Simulation summary

ScZrCdZn (P4mm) by HSE06 -> calculated band-gap energy 0.0 eV
ordered Cd₀.₅Zn₀.₅Al₁.₅In₀.₅O₄ (Cm) by optPBE-vdW -> calculated band-gap energy 1.7 eV
Ba2Sr3CaO6 (C2/m) by r2SCAN -> calculated band-gap energy 2.8 eV
LaSrPdAg (Amm2) by HSE06 -> calculated band-gap energy 0.0 eV